rorisite (CaFCl) by WC => electron effective mass 0.70 m₀
Sb2Te2Se, sheet by HSE06@PBE => theoretical energy gap 1.17 eV
alpha-MoSi2 (I4/mmm), (110)-oriented surface, 6.8 Å thick film by PET-OMat-S (machine-learned potential) => surface energy σ 2.00 J m⁻²
Sb4Se3Te3 (P-1), neutral tellurium antisite on the antimony site (TeSb) (next to 2 Se and 4 Te), supercell of 30 atoms by PBEsol => average outward movement of the atoms coordinating the defect site 0.032 angstrom, largest displacement of a host atom 0.113 angstrom
geversite (PtSb2), neutral vacancy on the platinum sublattice (VPt), 24-atom host supercell, Sb-rich regime by rev-vdW-DF2 (remark: doubtful: it includes the strain energy of another functional's geometry) => formation energy 1.63 eV
WNi (P4/mmm), (101) surface, 10.8 Å film by LDA (remark: doubtful: it includes the strain energy of another functional's geometry) => surface energy σ 2.79 J m⁻²
KCdSb (P4/nmm), neutral antimony antisite on the cadmium site (SbCd), 24-atom cell, chemical potentials of the pure elements by SevenNet-0+D3(BJ) (machine-learned potential) => formation energy 0.78 eV
Zr2CN (R-3m), (10-10)-oriented surface, 5.6 Å thick film by LDA => D(E) averaged from about 0.2 eV below to about 0.2 eV above E_F 0.607 states/eV per atom
Cd2ZnS2Se (Imm2), (100)-oriented surface, 8.1 Å thick film by PBEsol => EA 4.18 eV
α-quartz GeO2, (0001)-oriented surface, 9.5 Å thick film by PBE0@PBE => E_vac − E_VBM 10.01 eV
HfZrS2Te2, sheet by PBE => lattice parameter a 3.791 angstrom, length of lattice vector b 6.582 angstrom, thickness between the outermost atoms 3.260 angstrom
layered hexagonal AlN (P63/mmc), (11-20) surface, 16.5 Å film by PBE (remark: doubtful: it includes the strain energy of another functional's geometry) => surface energy σ 2.01 J m⁻²
TaCu (R-3m), (11-20)-oriented surface, 7.0 Å thick film by MACE-MPA-0 (machine-learned potential) => surface energy σ 1.86 J m⁻²
NbVN2 (Pmma) by PBEsol => D(E) averaged from about 0.4 eV below to about 0.4 eV above E_F 0.367 states/eV per atom
Sc3InN4 (C2/m), (010) surface, 8.1 Å film by PBE => mean nearest-neighbour (NN) spacing 2.157 angstrom, slab thickness d between the centres of the outermost atoms 6.514 angstrom, minimum atomic pair distance r_min 2.053 angstrom
SnPtS4 (P2/m), sheet, 1 layer by LDA => E_vac − E_VBM 6.28 eV